Computed values

formula	space group	system	method	remark	result
CdPbSSe	R3m	-	PET-OMAD-S (machine-learned potential)	-	V/N 23.8 Å3/atom
ordered Ti2Al0.5In0.5N	P-3m1	2 + 2 superlattice	r2SCAN	-	crystal density 5.466 g/cc; average nearest-neighbor distance 2.291 Å; lattice parameter a 3.024 Å; lattice parameter c 27.71 Å; mean separation ⟨d⟩ between indium and its 12 closest neighbors 2.999 Å; mean separation ⟨d⟩ between aluminum and its 12 closest neighbors 2.926 Å
CHfNZr	P3m1	1 + 1 superlattice	MACE-MPA-0 (machine-learned potential)	-	bulk modulus 241 GPa
CTiW	P3m1	-	BLYP	doubtful: it includes the strain energy of another functional's geometry	formation energy -0.50 eV atom⁻¹